DFT results

[DFT-PBEsol] BeAl₃ in Pm3̄m, (310) surface plane: work function φ = 4.3 eV